First-principles data

- rhodium oxyhydroxide (RhO(OH)) [Pmn2_1, no. 31]: r2SCAN dn_avg/dP -6.41 10⁻³ per GPa, largest stress-optical coefficient 21.11 per TPa, max. AOFM for longitudinal acoustic waves 20.61 10⁻¹⁵ s³/kg, highest value of the Brillouin figure n⁷p²/(ρv) 600.9 10⁻⁹ m² s/kg
- Rb2S3 [Cmc21]: r2SCAN+rVV10 dn_avg/dP 50.15 10⁻³ per GPa, largest stress-optical coefficient 28.7 per TPa, max. AOFM for longitudinal acoustic waves 71.49 10⁻¹⁵ s³/kg, highest value of the Brillouin figure n⁷p²/(ρv) 1284 10⁻⁹ m² s/kg
- CaV2O6 [C2/m]: r2SCAN+rVV10 dn_avg/dP 13.10 10⁻³ per GPa, largest stress-optical coefficient 19.61 per TPa, max. AOFM for longitudinal acoustic waves 26.51 10⁻¹⁵ s³/kg, highest value of the Brillouin figure n⁷p²/(ρv) 1701 10⁻⁹ m² s/kg
- Pb2SnCl6 [Pnma]: r2SCAN+rVV10 dn_avg/dP 42.88 10⁻³ per GPa, largest stress-optical coefficient 27.76 per TPa, max. AOFM for longitudinal acoustic waves 135.38 10⁻¹⁵ s³/kg, highest value of the Brillouin figure n⁷p²/(ρv) 1350 10⁻⁹ m² s/kg
- rubidium dichloroiodide (RbICl2) [R-3m, no. 166]: r2SCAN+rVV10 dn_avg/dP 44.25 10⁻³ per GPa, largest stress-optical coefficient 24.9 per TPa, max. AOFM for longitudinal acoustic waves 67.16 10⁻¹⁵ s³/kg, highest value of the Brillouin figure n⁷p²/(ρv) 962.3 10⁻⁹ m² s/kg
- Cs3BP2 [C2/c]: r2SCAN+rVV10 dn_avg/dP 40.73 10⁻³ per GPa, largest stress-optical coefficient 32.8 per TPa, max. AOFM for longitudinal acoustic waves 71.98 10⁻¹⁵ s³/kg, highest value of the Brillouin figure n⁷p²/(ρv) 1182 10⁻⁹ m² s/kg
- Li2HfI6 [P-31m, no. 162]: r2SCAN+rVV10 dn_avg/dP 50.46 10⁻³ per GPa, largest stress-optical coefficient 15.41 per TPa, max. AOFM for longitudinal acoustic waves 67.09 10⁻¹⁵ s³/kg, highest value of the Brillouin figure n⁷p²/(ρv) 1149 10⁻⁹ m² s/kg
- lanthanum fluoride (LaF3) [P6_3/mmc, no. 194]: PBEsol dn_avg/dP 1.91 10⁻³ per GPa, largest stress-optical coefficient 10.96 per TPa, max. AOFM for longitudinal acoustic waves 1.37 10⁻¹⁵ s³/kg, highest value of the Brillouin figure n⁷p²/(ρv) 15.3 10⁻⁹ m² s/kg
- Tl6SeCl4 [P4/mnc, no. 128]: r2SCAN+rVV10 dn_avg/dP 87.29 10⁻³ per GPa, largest stress-optical coefficient 88.51 per TPa, max. AOFM for longitudinal acoustic waves 498.9 10⁻¹⁵ s³/kg, highest value of the Brillouin figure n⁷p²/(ρv) 2287.3 10⁻⁹ m² s/kg
- barium bromoiodide (BaIBr) [Pnma, no. 62]: r2SCAN+rVV10 dn_avg/dP 22.36 10⁻³ per GPa, largest stress-optical coefficient 9.58 per TPa, max. AOFM for longitudinal acoustic waves 16.45 10⁻¹⁵ s³/kg, highest value of the Brillouin figure n⁷p²/(ρv) 274 10⁻⁹ m² s/kg
- tin(II) chloride fluoride (SnClF) [Aem2, no. 39]: r2SCAN dn_avg/dP 112.56 10⁻³ per GPa, largest stress-optical coefficient 64.67 per TPa, max. AOFM for longitudinal acoustic waves 272.9 10⁻¹⁵ s³/kg, highest value of the Brillouin figure n⁷p²/(ρv) 1913.1 10⁻⁹ m² s/kg
- calcium hexafluorotitanate (CaTiF6) [R-3, no. 148]: r2SCAN+rVV10 dn_avg/dP 29.91 10⁻³ per GPa, largest stress-optical coefficient 13.9 per TPa, max. AOFM for longitudinal acoustic waves 15.92 10⁻¹⁵ s³/kg, highest value of the Brillouin figure n⁷p²/(ρv) 175.1 10⁻⁹ m² s/kg
- Ag2ZrBr6 [P-31m, no. 162]: r2SCAN+rVV10 dn_avg/dP 29.51 10⁻³ per GPa, largest stress-optical coefficient 67.98 per TPa, max. AOFM for longitudinal acoustic waves 72.02 10⁻¹⁵ s³/kg, highest value of the Brillouin figure n⁷p²/(ρv) 1645 10⁻⁹ m² s/kg
- FrBiF6 [R-3, no. 148]: r2SCAN dn_avg/dP 38.43 10⁻³ per GPa, largest stress-optical coefficient 16.45 per TPa, max. AOFM for longitudinal acoustic waves 42 10⁻¹⁵ s³/kg
- CaHSeI [Ima2]: r2SCAN dn_avg/dP 57.22 10⁻³ per GPa, largest stress-optical coefficient 7.21 per TPa, max. AOFM for longitudinal acoustic waves 78.16 10⁻¹⁵ s³/kg, highest value of the Brillouin figure n⁷p²/(ρv) 614.7 10⁻⁹ m² s/kg
- Ba2InSbO6 [Fm-3m, no. 225]: r2SCAN dn_avg/dP -4.59 10⁻³ per GPa, largest stress-optical coefficient 1.48 per TPa, max. AOFM for longitudinal acoustic waves 1.81 10⁻¹⁵ s³/kg, highest value of the Brillouin figure n⁷p²/(ρv) 72.8 10⁻⁹ m² s/kg